Computed values

Calculations on ordered InAs₀.₂₅P₀.₂₅Sb₀.₅ (Pm, monoclinic) (1/1 superlattice) with revTPSS (remark: doubtful: it includes the strain energy of another functional's geometry) yield a formation enthalpy of -0.06 eV atom⁻¹. With GGA-PBE, we obtain for Cs2AgAuO2 (Amm2) (2 + 2 superlattice) a formation enthalpy of -0.79 eV atom⁻¹. Calculations on Nb₆InPt (Pm3̄, cubic) (1/1 superlattice) with GGA-PBEsol yield a formation enthalpy of -0.22 eV atom⁻¹. With SevenNet-l3i5 (machine-learned potential), we obtain for ordered Hg₀.₅Zn₀.₅Te₀.₂₅S₀.₂₅Se₀.₅ (R3m, rhombohedral) (1/1 superlattice) a formation enthalpy of -0.38 eV atom⁻¹. Calculations on CaAl2Si2-type BaCd₂As₂ with LDA (remark: doubtful: it includes the strain energy of another functional's geometry) yield a formation enthalpy of -0.67 eV atom⁻¹. With MACE-MPA-0 (machine-learned potential), we obtain for AuCuSn (I4/mmm, tetragonal) a formation enthalpy of -0.09 eV atom⁻¹. With PBEsol+D3(BJ), we obtain for Al2LaSbO6 (P4/mmm) (2 + 2 superlattice) a formation enthalpy of -2.81 eV atom⁻¹. Experimentally, GeSe2 (phase not stated) has a formation enthalpy of -93.2 kJ/mol (298.15 K). With PBE+D3(BJ), we obtain for GeSe₂ (P3̄m1, trigonal) a formation enthalpy of -0.16 eV atom⁻¹. With GGA-PBEsol, we obtain for YFeNi₃Pt (P6̄m2, hexagonal) a formation enthalpy of -0.33 eV atom⁻¹. With GGA-PBEsol, we obtain for B₂AsSb (R3m, rhombohedral) a formation enthalpy of 0.24 eV atom⁻¹. With PET-OMat-S+D3(BJ) (machine-learned potential), we obtain for a sheet of MoSe2 a formation enthalpy of -0.58 eV atom⁻¹. With RPBE, we obtain for ScGaAlBP₄ (P1, triclinic) (2/2 superlattice) a formation enthalpy of -0.40 eV atom⁻¹. As measured, WN (δ, WC-type, P-6m2) has a formation enthalpy of -24.5 kJ/mol, or -0.127 eV/atom (298 K). Calculations on WN (P6₃/mmc, hexagonal) with SevenNet-0 (machine-learned potential) yield a formation enthalpy of -0.23 eV atom⁻¹. With GGA-PBEsol, we obtain for ordered Al₀.₅Ga₀.₅P₀.₅As₀.₂₅Sb₀.₂₅ (C2, monoclinic) (1/1 superlattice) a formation enthalpy of -0.34 eV atom⁻¹. With MACE-MPA-0 (machine-learned potential), we obtain for AgTaO₃ (R3̄c, rhombohedral) a formation enthalpy of -2.15 eV atom⁻¹. With r²SCAN, we obtain for ordered Cs₀.₅Rb₀.₅CuS₂ (Amm2, orthorhombic) (3/3 superlattice) a formation enthalpy of -0.69 eV atom⁻¹.